r2SCAN+rVV10 predicts that polar orthorhombic (Pca21) HfO2 with Ca on 6.25% of the cation sites and compensating vacancies on 3.12% of the O sites ((001) film at -2% biaxial strain, one quasi-random Hf30Ca2O62 cell) has an average bond length of Ca of 2.283 Å.
r2SCAN+rVV10 predicts that K/Ta co-doped perovskite CaTiO$_{3}$ (1 K_Ca + 1 Ta_Ti per 8 f.u.) (one SQS supercell relaxed to zero stress, P1 symmetry) (remark: not checked against measurements) has an average Ca bond length of 2.490 Å, a shortest nearest-neighbour bond length at Ca sites of 2.336 Å, an effective number of neighbours coordinating calcium of 8, a largest Ca displacement magnitude u$_{max}$ from ideal positions of 0.30 Å, an average K bond length of 2.692 Å and a shortest nearest-neighbour bond length at K sites of 2.492 Å.